{"formula": "β-Si3N4(0001) with 6.0 NH2 and 6.0 NH per nm²", "case": "cell's unreacted N-H bonds (22, held in place) around the step N-H* + SiH3(NiPr2) → N-SiH3* + HNiPr2, 1.5 nm² cell", "xc": "PBEsol Born charges", "remark": "not checked against measurements; the product may have lower forms; rough, from few k-points", "post-reaction IR intensity summed over their stretching modes, with the field perpendicular to the surface [km/mol]": 210}